DFT results

* D022 HfGa3: DFT-r2SCAN highest mode slope 3.0 cm-1/GPa, highest mode Gruneisen parameter 1.50, least Gruneisen parameter of modes from 50 cm-1 1.5, bulk modulus 113 GPa